Calculated properties

Task: estimate the DFT (r2SCAN) result for Ga3AlPAs3 in Cm (+0.8% biaxial strain in the (010) plane).
Answer: volume 22.4 Å³/atom